1. TiSi2 (Fddd), free-standing 0.87 nm thick (111) film, with a the shortest axis and c the longest, 14 atomic layers, both faces Si-terminated and cut 0.28 Å above the next Si layer, with 4.4 Cl atoms/nm² adsorbed in an ordered layer on the top face: PBEsol on rescaled r2SCAN geometries (remark: not checked against measurements; for the clean film: partly reconstructed from the ideal cut) adsorption energy per Cl atom relative to ½ Cl2 (negative = bound, no ZPE) -1.96 eV